Calculated properties

Measurements on W (Im-3m) find a linear thermal expansion coefficient of 4.6 10⁻⁶/K (α) and a Grüneisen parameter of 1.54 (293 K). W in Im-3m was studied in r2SCAN, where its mean linear thermal expansion at 300 K equals 4.2 ppm/K, its mean linear thermal expansion from 300 to 1000 K equals 4.4 ppm/K, its fully quasi harmonic thermal expansion at 300 K equals 4.3 ppm/K, its mean Gruneisen parameter at 300 K equals 1.61, its thermal pressure at 300 K equals 4.0 MPa/K and its zero point swelling equals 0.16 % of volume.
Within HSE06, CuNiFe4O8 in C2/m is found to have an electronic permittivity of 5.43, a refractive index of 2.33, a birefringence of 0.087, a reflectance below the gap of 0.159 and an electronic polarisability of 20.9 Å³ per formula unit.
In experiments on SrHfO3 (cubic perovskite, Pm-3m), the band gap is 6.1 eV. Within r2SCAN, SrHfO3 in R-3c is found to have a calculated band gap of 4.72 eV.
Electrons in orthorhombic Cs2Hg3S4 in Ibam was studied in r2SCAN with spin–orbit coupling, where its highest power factor over relaxation time (300 K) equals 2.3 ×10¹⁰ W/(m K² s), its highest power factor over relaxation time (600 K) equals 6.1 ×10¹⁰ W/(m K² s) and its highest power factor over relaxation time (900 K) equals 10 ×10¹⁰ W/(m K² s).